Simulation summary

ScZrCr4 in P-3m1, no. 164
functional: r²SCAN
net magnetic moment μ: 0.00 μB/atom

Dy3IrAl3Si2 in P-62m, no. 189
functional: PBE
ΔE_f: -0.86 eV/atom

DyAuAl in Pnma, no. 62
functional: r²SCAN
volumetric mass density: 10.40 g/cm^3
ΔE vs. competing phases: -49 meV per atom
DOS(E_F): 0.49 per eV per atom

Ni8H in P-3m1, no. 164
functional: r²SCAN
volumetric mass density: 9.03 g/cm^3
ΔE vs. competing phases: 47 meV per atom
cohesive energy (E_coh): 4.35 eV/atom
DOS(E_F): 1.12 per eV per atom

CrVO3(OH) in Pm
functional: r2SCAN+U+rVV10
net magnetic moment μ: 0.57 μB/atom

defect chalcopyrite cobalt thiogallate
functional: PBEsol+DMFT at 600 K, paramagnetic
highest DMFT-calculated instantaneous local moment along the quantization axis: 2.83 μB
largest persistent on-site moment along one axis in the paramagnetic DMFT solution: 2.8 μB
paramagnetic bandgap E_g calculated with DMFT: 2.6 eV

CsLiPt in P6_3/mmc, no. 194
functional: r²SCAN
volumetric mass density: 6.45 g/cm^3
ΔE vs. competing phases: 289 meV per atom
cohesive energy (E_coh): 2.79 eV/atom

Cu2HfTeS2 in C2/m
functional: r²SCAN
average volume per atom: 20.5 A^3/atom

EuMoN2 in R-3m, no. 166
functional: PBE
net magnetic moment μ: 1.61 μB/atom

Cs3VCO8 in Cm
functional: PBE
net magnetic moment μ: 0.00 μB/atom

BN in P63/mmc
functional: r²SCAN
net magnetic moment μ: 0.00 μB/atom

B20 NiSi in P213
functional: r²SCAN
volumetric mass density: 6.48 g/cm^3
ΔE vs. competing phases: 108 meV per atom
cohesive energy (E_coh): 5.03 eV/atom
DOS(E_F): 0.30 per eV per atom
lab value: NiSi (Pnma): density = 5.99 g/cm³